Simulation summary

Q: What does PBE0-D3(BJ)//ωB97X-D3(BJ) give for the gas-phase silylation reaction SiCl4 + SiH2Cl2 → SiHCl2SiCl3 + HCl (remark: not checked against measurements)?
A: The enthalpy barrier at 298 K with respect to the free reactants on the singlet potential energy surface is 250.8 kJ/mol.